interstitial H near the interface of Al2O3 on GaN(0001) (5.1 Å into the amorphous Al2O3 from interface 1, the Ga face, (0001), of GaN against Al2O3, bonded to 1 O at charge +1, bonded to 1 Al at charge -1, Fermi level at the VBM of GaN, against H2 molecules) was studied in HISS (remark: one site in one model; the H stays a proton, with its electrons on the stack's own atoms; not checked against measurements), where its defect formation energy in charge state 0 equals 2.35 eV. interstitial H near the interface of amorphous HfO2 on amorphous SiO2 (4.0 Å into the amorphous HfO2 from interface 2, bonded to 1 O at charge +1, bonded to 3 Hf at charge -1, Fermi level at the VBM of amorphous HfO2, against H2 molecules) was studied in HISS (remark: one site in one model; the H stays a proton, with its electrons on the stack's own atoms; not converged with the cell's size; not checked against measurements), where its defect formation energy in charge state 0 equals 1.72 eV. Within optB88-vdW//rev-vdW-DF2, CH₃C(CH₂)N/Mo(110) (remark: the same calculation in rev-vdW-DF2 missed its lab check) is found to have a formation energy referenced to gas-phase CH₄, NH₃ and H₂ of 0.73 eV. Within rev-vdW-DF2, SiHF adsorbed on Ru(0001) (remark: this method missed its lab check; a bond is so stretched that an adsorbate may be little more than its pieces; some starts fell apart, so it may be short-lived) is found to have a formation energy referenced to gas-phase HF, SiH₄ and H₂ of -3.17 eV.